First-principles data

elemental silicon (C2/m), neutral monovacancy (site 3 of 4), 48-site supercell, all Δμ = 0 relative to the elemental phases; MACE-MPA-0 (machine-learned potential); energy of formation: 2.3 eV
TiSSe, neutral Se-site vacancy in a sheet, 36-site supercell, all Δμ = 0 relative to the elemental phases; PBE (remark: doubtful: it includes the strain energy of another functional's geometry); energy of formation: 1.3 eV
intermetallic RuCuAl4 (I422), neutral Cu-site vacancy, 24-site supercell, all Δμ = 0 relative to the elemental phases; PET-OMAD-S (machine-learned potential); energy of formation: 1.0 eV
ordered Hf0.75Zr0.25O2 (P1), neutral Hf-site vacancy (site 1 of 3), 24-site supercell, all Δμ = 0 relative to the elemental phases; PBE; energy of formation: 15.8 eV